{"formula": "H_fcc/Ru(0001) at θ_H = 1", "case": "Al atom (bonded to H and 2 C, and to 2 Ru of the surface) of intact adsorbed AlHMe2, adsorbate coverage of 0.99 per nm²", "xc": "r2SCAN ΔSCF on r2SCAN+rVV10 geometries", "remark": "its lab check passed, but had no case like this; its calibration, in a metal, may not carry over; a bond of the surface opens", "BE(Al 2p3/2) relative to the Fermi edge with single-line experimental calibration [eV]": 72.47}
{"formula": "bare Al(111) surface", "case": "surface Al atom (bonded to 8 Al, and to F of the adsorbate; level with the adsorbate-free surface's top heavy atom) beside the adsorbed product of the step WF5* → WF4* + F* (earlier: WF6 dissociates at its bond to F), adsorbate coverage of 0.91 per nm²", "xc": "RPBE ΔSCF on r2SCAN+rVV10 geometries", "remark": "its lab check passed, but had no case like this; not fully relaxed in its magnetic state; may be in another magnetic state; the product may have lower forms", "BE(Al 2p3/2) relative to the Fermi edge with single-line experimental calibration [eV]": 73.31, "Al 2p3/2 binding energy shift relative to the substrate peak [eV]": 0.67}